Simulation summary

Calculations on Ni<sub>Al</sub> in orthorhombic Al<sub>3</sub>Ni<sub>5</sub> (space group Cmmm) (the 2b Al site, with the a axis shorter than b) with LAK + defect scattering theory (remark: not checked against measurements) yield a residual resistivity in the dilute limit (averaged over directions) of 11.8 μΩ cm per at.%.

Calculations on AlHF/IrAl(110) with mixed Al/Ir termination with rev-vdW-DF2 (remark: a bond is so stretched that an adsorbate may be little more than its pieces) yield a net Bader charge on the adsorbate of 1.03 e, a work function change on adsorption (one adsorbate per 1.02 nm²) of 0.25 eV and a highest harmonic wavenumber of the adsorbate of 1967 cm-1.

Calculations on one Kr atom in amorphous fluorinated silicon oxide (SiOF) with 7 at.% fluorine (simulation cell Si<sub>36</sub>F<sub>8</sub>O<sub>68</sub>) with rev-vdW-DF2 on r2SCAN+rVV10 geometries (remark: not checked against measurements; the glass is a bond-switching model) yield a solution energy at the lowest site (from the free gas, negative if bound, median over 5 cells) of -0.27 eV.

With DFT-LDA, we obtain for monolayer WS<sub>2</sub> sandwiched between two MoS<sub>2</sub> monolayers with the bottom-to-top stacking sequence AbA CaC AcA (site order bottom to top, uppercase = anion, coherently strained layers) (remark: not checked against measurements) a spacing between the facing atomic planes of layers 1 and 2 (from the bottom) of 2.915 Å and a spacing between the facing atomic planes of layers 2 and 3 (from the bottom) of 2.937 Å.

With HSE06 ΔSCF on r2SCAN geometries, we obtain for an In atom (neighbours O at 2.05, 2.13, 2.13, 2.17 and 2.19 Å; nearest metal Zn at 2.91 Å) in amorphous InGaZnO_x (In/Ga/Zn molar ratio 1/3/6) (non-defective cell, melt-quench realization 1) (remark: not checked against measurements; a learned potential made the glass) a core-level In 3d binding-energy shift (relative to its element's mean in the defect-free film) of -0.08 eV.

Calculations on platinum impurity at the CSL Σ3 (111)[1-10] symmetric tilt boundary in face-centred cubic copper (one impurity atom per 0.66 nm²) with RPBE (remark: the same calculation in r2SCAN missed its lab check) yield a segregation energy from a substitutional site in bulk Cu (negative if bound) (most stable site) of 0.01 eV.

With HSE06 hybrid DFT, we obtain for Mo<sub>Zr</sub> in monoclinic zirconia (spin-polarized, total moment 0 μB at charge state +2 and 1 μB at charge state +1) a transition level above valence band (+2/+1) of 2.11 eV and a transition level below conduction band (+2/+1) of 3.18 eV.

Calculations on MoOCl4 adsorbed on H-terminated Si(100)-(2×1), one H per surface dimer atom (1.18 nm² surface unit cell) with r2SCAN+rVV10 (remark: not checked against measurements; an electron probably moves on adsorption) yield a molecular adsorption energy (negative if bound) of -0.75 eV.

With vdW-DF2, we obtain for Cr(CO)<sub>6</sub> on Ru(0001) with every fcc hollow filled by H (undissociated, 0.99 molecules/nm²) (remark: not checked against measurements) an adsorption energy (negative if bound) of -0.37 eV.

Calculations on R3m InGaZnO<sub>4</sub> with 25% of the Zn atoms replaced by Y (3.1×10²¹ cm⁻³) (Ga and Zn on separate crystal planes, periodically arranged neutral dopants, cell fixed to the undoped r2SCAN one, spin-orbit interaction omitted) with TASK on r2SCAN geometries (remark: not checked against measurements) yield a Fermi level above the conduction band edge (undoped host with as many electrons in rigid bands) of 1.899 eV and a density of states at the Fermi level (undoped host with as many electrons in rigid bands) of 3.3e+21 per eV per cm³.

With transition-state theory on HSE06-D3(BJ)//r2SCAN+rVV10, we obtain for the reaction Ge-H* + SiH3Cl → Ge-Cl* + SiH4 on Ge(100)-(2×1), with one H on each dimer atom (1.28 nm² cell, gas at 10 Pa) (remark: r2SCAN+rVV10 missed its lab check on sticking probabilities; a lower path may exist) a log10 of the net rate per site in s⁻¹, ignoring competing reactions (150 °C) of -13.6, a log10 of the net rate per site in s⁻¹, ignoring competing reactions (250 °C) of -10.7, a log10 of the net rate per site in s⁻¹, ignoring competing reactions (350 °C) of -8.7 and a log10 of the net rate per site in s⁻¹, ignoring competing reactions (450 °C) of -7.2.

With PBE0-D3(BJ), we obtain for the gas-phase reaction SbMe → Sb + Me a bond dissociation enthalpy at 298 K of 209.3 kJ/mol and a reaction entropy at 298 K and 1 bar of 111 J/(mol K).